cubic W (Im-3m, no. 229), Al_W at the 1/2⟨111⟩ edge dislocation, Burgers vector 1/2⟨111⟩, line along ⟨112⟩, glide plane (110), one defect per 7.7 Å of line by DFT (PBEsol) -> distance of its best site from the core's centre 0.7 Å